First-principles data

formula, theory, remark, calculated energy gap excluding band tails [eV]
glassy Te₀.₆₅As₀.₃₅, HSE06, a learned potential made the glass, 1.301